[r2SCAN with a full core hole] amorphous InGaZnO4 of low density (5.24 g/cm³), O atom (of a hydroxyl; neighbours Zn at 2.11 Å (which has 4 O), In at 2.28 Å (6 O), In at 2.37 Å (6 O); H at 0.975 Å; 0.97 Å from the defect) at interstitial H (charge +1; as a hydroxyl; nearest metals Zn at 2.5 Å, Zn at 2.5 Å, In at 2.8 Å, In at 2.8 Å and Ga at 2.9 Å), 1 eV broadening, energy scale calibrated to ZnO's measured peak (remark: not checked against measurements; a learned potential made the glass; includes a lasting rearrangement of the glass): O K-edge XANES peak height (absolute cross section, peak 1 of 2) = 1.35 Mb, maximum cross-section σ_max of O K-edge absorption peak 2 of 2 = 0.98 Mb